Calculated properties

- Ag8V7TcF48 (P-1): r²SCAN crystallographic density Dx 4.13 g cm⁻³, decomposition energy ΔEd (compound minus competing phases) 1 meV atom⁻¹, cohesive energy (E_coh) 4.12 eV/atom
- Ag4Zn7In4SnTe16 (No. 1), ISPIN = 1: HSEsol formation energy -0.42 eV/atom
- Fe4Ni3 (No. 2): r²SCAN shear modulus G 61 GPa, elastic modulus 166 GPa
- MoIr2 (No. 62): r²SCAN minimum anti-site pair energy 1.18 eV
- ZrGeTe4 (Cmc21): r²SCAN absolute CBM offset between spin channels 0.00 eV, interband spacing to the next-higher band at the electron band edge 0.00 eV, closest approach in energy of the top valence band to the next lower band around the VBM 0.10 eV, smallest principal effective mass of holes 0.32 mₑ, maximum eigenvalue of the hole effective-mass tensor 0.82 mₑ, magnitude of the exchange splitting of the valence band edge 0.00 eV
- LiPd6Pb (No. 194), (20-21) facet: r²SCAN surface energy γ 1.22 J m⁻²
- Pb2MgTeO6 (Fm-3m), (110) surface: HSE06, as a correction to r2SCAN (remark: about 1.2 eV less on a face of like energy; the crystal distorts in a learned potential) electron affinity (EA) from the HSE06 hybrid functional 2.76 eV, HSE06-calculated ionization energy (IE) 6.98 eV
- La3RuTl (No. 62): r²SCAN bulk elastic modulus 51 GPa
- ordered Mg0.2Zn0.8Te (No. 156): r²SCAN bulk elastic modulus 46 GPa
- D022 NbAl3 (No. 139), (110) facet: r2SCAN+rVV10 workfunction 4.13 eV
- Sr2GeO4 (No. 33), bismuth at the germanium position: the study of a defect in HSE06 (with r2SCAN's lattice and size correction) EC − ED (HSE06) 2.98 eV, HSE06 defect acceptor level above the VBM 2.81 eV, distance of the deepest charge transition level from the closer band edge, calculated with HSE06 2.68 eV
- Ca18Ga17BSe18S27 (No. 156): vdW-DF-cx formation energy -1.31 eV/atom
- Ti9C2N4 (No. 165), dilute Sn impurity: r²SCAN Sn solution enthalpy 4.17 eV, solution energy of Sn referenced to its chemical potential at saturation 4.81 eV, change in supercell volume due to one Sn atom 22.0 Å3
- Sb2Se3 (No. 164): r2SCAN+rVV10 crystallographic density Dx 5.77 g cm⁻³, decomposition energy ΔEd (compound minus competing phases) 22 meV atom⁻¹, cohesive energy (E_coh) 3.01 eV/atom; vs lab value: Sb2Se3 (Pnma): cohesive energy = 2.82 eV per atom (heats of formation); Sb2Se3 (orthorhombic, Pnma): density = 5.84 g/cm³
- Fe2Co13 (No. 12): r²SCAN shear modulus G 107 GPa, elastic modulus 273 GPa
- ordered Cd0.5Zn0.5Te (No. 122), iron at an interstitial site: r2SCAN+rVV10 (remark: may include the filling of a band) binding energy of a single interstitial Fe atom -3.09 eV